Simulation summary

Within detailed balance with unit sticking on RPBE//rev-vdW-DF2, WBr3 on Si-terminated tetragonal WSi2(112) (remark: the same calculation in rev-vdW-DF2 missed its lab check on binding energies) is found to have a log10 of the desorption rate constant in s⁻¹ (200 °C) of -24.8, a log10 of the desorption rate constant in s⁻¹ (300 °C) of -17.3 and a log10 of the desorption rate constant in s⁻¹ (400 °C) of -12.1. CH3C(CH3)O/Rh(111) was studied in detailed balance with unit sticking on r2SCAN+rVV10//rev-vdW-DF2 (remark: the same calculation in rev-vdW-DF2 missed its lab check on binding energies; the slab's lower magnetic state isn't used), where its log10 of the desorption rate constant in s⁻¹ (200 °C) equals 5.9, its log10 of the desorption rate constant in s⁻¹ (300 °C) equals 8.1 and its log10 of the desorption rate constant in s⁻¹ (400 °C) equals 9.6. SiI3CH3 adsorbed on Si-terminated HfSi(210) (axes b < c < a) was studied in detailed balance with unit sticking on r2SCAN+rVV10//rev-vdW-DF2 (remark: the same calculation in rev-vdW-DF2 missed its lab check on binding energies; an adsorbate has partly split; some starts fell apart, so it may be short-lived), where its log10 of the desorption rate constant in s⁻¹ (200 °C) equals -7.5, its log10 of the desorption rate constant in s⁻¹ (300 °C) equals -3.3 and its log10 of the desorption rate constant in s⁻¹ (400 °C) equals -0.3. Sc(N(CH3)2)3 adsorbed on Sc/Si-terminated ScSi(010) (axes c < a < b) was studied in detailed balance with unit sticking on optB88-vdW//rev-vdW-DF2 (remark: the same calculation in rev-vdW-DF2 missed its lab check on binding energies; the program warned about an electronic state), where its log10 of the desorption rate constant in s⁻¹ (200 °C) equals -22.8, its log10 of the desorption rate constant in s⁻¹ (300 °C) equals -15.4 and its log10 of the desorption rate constant in s⁻¹ (400 °C) equals -10.3. MoOI2/Mo(110) was studied in detailed balance with unit sticking on optB88-vdW//rev-vdW-DF2 (remark: the same calculation in rev-vdW-DF2 missed its lab check on binding energies; some starts fell apart, so it may be short-lived), where its log10 of the desorption rate constant in s⁻¹ (200 °C) equals -45.2, its log10 of the desorption rate constant in s⁻¹ (300 °C) equals -34.0 and its log10 of the desorption rate constant in s⁻¹ (400 °C) equals -26.2. ScCp3 adsorbed on Al/Sc-terminated Al3Sc(111) was studied in detailed balance with unit sticking on rev-vdW-DF2 (remark: this method missed its lab check on binding energies), where its log10 of the desorption rate constant in s⁻¹ (200 °C) equals 2.5, its log10 of the desorption rate constant in s⁻¹ (300 °C) equals 5.1 and its log10 of the desorption rate constant in s⁻¹ (400 °C) equals 6.9. Within detailed balance with unit sticking on r2SCAN+rVV10//rev-vdW-DF2, SiHBr3 on the Si-terminated C49-TiSi2(021) surface (a < c < b) (remark: the same calculation in rev-vdW-DF2 missed its lab check on binding energies) is found to have a log10 of the desorption rate constant in s⁻¹ (200 °C) of 12.9, a log10 of the desorption rate constant in s⁻¹ (300 °C) of 13.5 and a log10 of the desorption rate constant in s⁻¹ (400 °C) of 13.8. Within detailed balance with unit sticking on rev-vdW-DF2, O3 adsorbed on Ir(111) (remark: this method missed its lab check on binding energies; some starts fell apart, so it may be short-lived) is found to have a log10 of the desorption rate constant in s⁻¹ (200 °C) of -11.4, a log10 of the desorption rate constant in s⁻¹ (300 °C) of -6.6 and a log10 of the desorption rate constant in s⁻¹ (400 °C) of -3.2. Within detailed balance with unit sticking on rev-vdW-DF2, CH3C(CH2)OH on Si-terminated RhSi(011) (MnP prototype, axes b < a < c) (remark: this method missed its lab check on binding energies) is found to have a log10 of the desorption rate constant in s⁻¹ (200 °C) of 5.6, a log10 of the desorption rate constant in s⁻¹ (300 °C) of 7.6 and a log10 of the desorption rate constant in s⁻¹ (400 °C) of 8.9. Within detailed balance with unit sticking on optB88-vdW//rev-vdW-DF2, SiH3F adspecies on the Si termination of TaSi2(10-12) (remark: the same calculation in rev-vdW-DF2 missed its lab check on binding energies; some starts fell apart, so it may be short-lived) is found to have a log10 of the desorption rate constant in s⁻¹ (200 °C) of 8.4, a log10 of the desorption rate constant in s⁻¹ (300 °C) of 9.8 and a log10 of the desorption rate constant in s⁻¹ (400 °C) of 10.8. Within detailed balance with unit sticking on rev-vdW-DF2, CoF2 adspecies on the Si termination of CoSi2(111) (remark: this method missed its lab check on binding energies; some starts fell apart, so it may be short-lived) is found to have a log10 of the desorption rate constant in s⁻¹ (200 °C) of -14.0, a log10 of the desorption rate constant in s⁻¹ (300 °C) of -8.7 and a log10 of the desorption rate constant in s⁻¹ (400 °C) of -4.9. Si-terminated PtSi(011) slab (axes b < a < c) carrying adsorbed HCl was studied in detailed balance with unit sticking on r2SCAN+rVV10//rev-vdW-DF2 (remark: the same calculation in rev-vdW-DF2 missed its lab check on binding energies), where its log10 of the desorption rate constant in s⁻¹ (200 °C) equals 11.6, its log10 of the desorption rate constant in s⁻¹ (300 °C) equals 11.9 and its log10 of the desorption rate constant in s⁻¹ (400 °C) equals 12.1. Al(N(CH3)2)2(CH3) adsorbed on Al-terminated γ-TiAl(110) was studied in detailed balance with unit sticking on rev-vdW-DF2 (remark: this method missed its lab check on binding energies), where its log10 of the desorption rate constant in s⁻¹ (200 °C) equals -6.7, its log10 of the desorption rate constant in s⁻¹ (300 °C) equals -1.9 and its log10 of the desorption rate constant in s⁻¹ (400 °C) equals 1.4. NbCl5 adspecies on the Si termination of NbSi2(10-12) was studied in detailed balance with unit sticking on RPBE//rev-vdW-DF2 (remark: the same calculation in rev-vdW-DF2 missed its lab check on binding energies), where its log10 of the desorption rate constant in s⁻¹ (200 °C) equals 10.1, its log10 of the desorption rate constant in s⁻¹ (300 °C) equals 11.5 and its log10 of the desorption rate constant in s⁻¹ (400 °C) equals 12.5. Within detailed balance with unit sticking on optB88-vdW//rev-vdW-DF2, SiClF3 adsorbed on Si/Ti-terminated Ti5Si3(0001) (remark: the same calculation in rev-vdW-DF2 missed its lab check on binding energies; the program warned about an electronic state; some starts fell apart, so it may be short-lived) is found to have a log10 of the desorption rate constant in s⁻¹ (200 °C) of -2.1, a log10 of the desorption rate constant in s⁻¹ (300 °C) of 1.2 and a log10 of the desorption rate constant in s⁻¹ (400 °C) of 3.5. Within detailed balance with unit sticking on RPBE//rev-vdW-DF2, CH3NH2 adsorbed on the Al/Ni termination of NiAl(110) (remark: the same calculation in rev-vdW-DF2 missed its lab check on binding energies) is found to have a log10 of the desorption rate constant in s⁻¹ (200 °C) of 11.9, a log10 of the desorption rate constant in s⁻¹ (300 °C) of 12.6 and a log10 of the desorption rate constant in s⁻¹ (400 °C) of 13.1. Within detailed balance with unit sticking on r2SCAN+rVV10//rev-vdW-DF2, CH3CH(CH3)CH3 adsorbed on Ru(10-15) (remark: the same calculation in rev-vdW-DF2 missed its lab check on binding energies) is found to have a log10 of the desorption rate constant in s⁻¹ (200 °C) of 5.5, a log10 of the desorption rate constant in s⁻¹ (300 °C) of 7.3 and a log10 of the desorption rate constant in s⁻¹ (400 °C) of 8.6. cyclo[CH2CH2CH2CH2CH2] on the Al termination of θ-CuAl2(001) was studied in detailed balance with unit sticking on r2SCAN+rVV10//rev-vdW-DF2 (remark: the same calculation in rev-vdW-DF2 missed its lab check on binding energies), where its log10 of the desorption rate constant in s⁻¹ (200 °C) equals 11.8, its log10 of the desorption rate constant in s⁻¹ (300 °C) equals 12.4 and its log10 of the desorption rate constant in s⁻¹ (400 °C) equals 12.7. MoOBr4 on Si-terminated tetragonal MoSi2(112) was studied in detailed balance with unit sticking on r2SCAN+rVV10//rev-vdW-DF2 (remark: the same calculation in rev-vdW-DF2 missed its lab check on binding energies; the surface itself rearranges; some starts fell apart, so it may be short-lived), where its log10 of the desorption rate constant in s⁻¹ (200 °C) equals -24.1, its log10 of the desorption rate constant in s⁻¹ (300 °C) equals -16.9 and its log10 of the desorption rate constant in s⁻¹ (400 °C) equals -11.8. Al(CH3CH(CH2)CH3)Br2 adsorbed at the (110) face of Al3Ti with Al termination was studied in detailed balance with unit sticking on r2SCAN+rVV10//rev-vdW-DF2 (remark: the same calculation in rev-vdW-DF2 missed its lab check on binding energies), where its log10 of the desorption rate constant in s⁻¹ (200 °C) equals -3.4, its log10 of the desorption rate constant in s⁻¹ (300 °C) equals 0.3 and its log10 of the desorption rate constant in s⁻¹ (400 °C) equals 2.9. Within detailed balance with unit sticking on r2SCAN+rVV10//rev-vdW-DF2, Co(iPr-amd)2 adsorbed on Co(0001) (iPr-amd: N,N'-diisopropylacetamidinate) (remark: the same calculation in rev-vdW-DF2 missed its lab check on binding energies; may be bound too weakly, as this method favours another spin) is found to have a log10 of the desorption rate constant in s⁻¹ (200 °C) of -11.7, a log10 of the desorption rate constant in s⁻¹ (300 °C) of -5.9 and a log10 of the desorption rate constant in s⁻¹ (400 °C) of -1.8. Within detailed balance with unit sticking on optB88-vdW//rev-vdW-DF2, Al(N(CH3)2)2F adsorbed on the Al/Ir-terminated IrAl(110) surface (remark: the same calculation in rev-vdW-DF2 missed its lab check on binding energies) is found to have a log10 of the desorption rate constant in s⁻¹ (200 °C) of -12.7, a log10 of the desorption rate constant in s⁻¹ (300 °C) of -7.0 and a log10 of the desorption rate constant in s⁻¹ (400 °C) of -3.1. Within detailed balance with unit sticking on rev-vdW-DF2, adsorbed cyclic C(CH2CH3)(SiI3)CHCHCHCH on the NiSi(111) surface exposing both Ni and Si (remark: this method missed its lab check on binding energies) is found to have a log10 of the desorption rate constant in s⁻¹ (200 °C) of 1.4, a log10 of the desorption rate constant in s⁻¹ (300 °C) of 4.8 and a log10 of the desorption rate constant in s⁻¹ (400 °C) of 7.2. O2 adspecies on the Si termination of Mo5Si3(110) was studied in detailed balance with unit sticking on optB88-vdW//rev-vdW-DF2 (remark: the same calculation in rev-vdW-DF2 missed its lab check on binding energies; some starts fell apart, so it may be short-lived), where its log10 of the desorption rate constant in s⁻¹ (200 °C) equals -13.5, its log10 of the desorption rate constant in s⁻¹ (300 °C) equals -8.3 and its log10 of the desorption rate constant in s⁻¹ (400 °C) equals -4.6.